Computed values

Formula, System, Method, Remark, "log10 of the pseudo-first-order rate constant in s⁻¹ per free site, from the gas at 1 Torr and 25 °C", "log10 of the pseudo-first-order rate constant in s⁻¹ per free site, from the gas at 1 Torr and 250 °C", "log10 of the pseudo-first-order rate constant in s⁻¹ per free site, from the gas at 1 Torr and 600 °C", "log10 of the rate coefficient in s⁻¹ for crossing the activation barrier from the adsorbed state, 25 °C", "log10 of the rate coefficient in s⁻¹ for crossing the activation barrier from the adsorbed state, 250 °C", "log10 of the rate coefficient in s⁻¹ for crossing the activation barrier from the adsorbed state, 600 °C"
"Si(111), with one H on each top Si atom", "etch step (*Si)GeH2(OH) + HF(g) → *SiH + GeH2F(OH)(g) (HF breaking the last Ge-Si back bond), 1.15 nm² cell", transition-state theory on ωB97M-V//r2SCAN+rVV10 with a CCSD(T) cluster correction, r2SCAN+rVV10 missed its lab check on barriers, -26.4, -14.0, -7.2, -24.0, -8.3, 0.0